Within r2SCAN, TiHf5N5 (No. 12) is found to have a net moment of 0.0 μB/atom. Within r2SCAN, Ga2N (No. 18) is found to have a net moment of 0.0 μB/atom. Within r2SCAN, Bi2SrSiO6 (No. 36) is found to have a net moment of 0.0 μB/atom. Pr2PtGeRu2O12 (No. 149) was studied in r2SCAN+rVV10 (remark: 4f moments left out), where its net moment equals 0.0 μB/atom. TiLi3RbS4 (No. 11) was studied in HSEsol, where its net moment equals 0.0 μB/atom. FeBi2O5 (No. 129) was studied in r2SCAN+U+rVV10 (remark: the magnetic order is undecided), where its net moment equals 0.0 μB/atom. Sc2CaSi2 (No. 64) was studied in PBEsol (remark: the magnetic order is undecided), where its net moment equals 0.0 μB/atom. Within r2SCAN+rVV10, cobalt monosulfide (CoS) (No. 216) is found to have a net moment of 0.0 μB/atom. Cu3SrO3 (No. 178) was studied in r2SCAN, where its net moment equals 0.1 μB/atom. Hf2ScN (No. 12) was studied in r2SCAN, where its net moment equals 0.0 μB/atom. W2FeMn4LiO12 (No. 1) was studied in r2SCAN+U, where its net moment equals 0.5 μB/atom. Within r2SCAN, Sc3O4 (C2/c) is found to have a net moment of 0.0 μB/atom. BC2N (P-6m2) was studied in r2SCAN+rVV10, where its net moment equals 0.0 μB/atom. Within r2SCAN+U, LiVP2O7 (C2) (remark: the magnetic order is undecided) is found to have a net moment of 0.2 μB/atom. Within r2SCAN, MnGeO4 (Pmn21) is found to have a net moment of 0.0 μB/atom. Within r2SCAN, Hf6Ge (No. 45) is found to have a net moment of 0.0 μB/atom.